Calculated properties

[r2SCAN+rVV10] Y2P (space group R-3m, #166): interband ε2 (0.5 eV) = 9.0, interband ε2 (0.75 eV) = 19, interband ε2 (1 eV) = 21, interband ε2 (1.25 eV) = 19, interband ε2 (1.5 eV) = 16, interband ε2 (2 eV) = 5.4
[r2SCAN+U+rVV10] RbYVCl6 (space group P-31c, #163): site moments (V) = 2.50 μB
[r2SCAN+rVV10] RbKSnSe2S (space group P-1, #2): calculated least direct gap = 2.41 eV, calculated band gap with spin-orbit coupling = 2.29 eV
[r2SCAN] La4CNCl2 (space group P2/m, #10): width of hyperbolic range = 0.31 eV, mean interband ε2 from 800 to 2500 nm = 17